Computed values

MACE-MPA-0 (machine-learned potential) run on Al4NiRhRu2 [P4mm, no. 99] (remark: without LO-TO splitting) finished: highest optical phonon frequency at Γ = 353 1/cm
PBEsol run on Ag2S2Sr [C2/c, no. 15] (remark: doubtful: it relaxed to a cell whose proportions differ from the given one's by over 8%; without LO-TO splitting) finished: highest optical phonon frequency at Γ = 289 1/cm
r2SCAN+D3(BJ) run on GeMg2O4 [Fd-3m, no. 227] finished: electron effective mass = 0.35 m₀
rigid-ion Morse (force field) run on GeO4Zr [P4/nbm, no. 125], ε_biax = +1% in the (001) plane finished: strain energy E_s = 3.381 meV/atom, mean in-plane stress σ_∥ (positive = tensile) = 5.103 GPa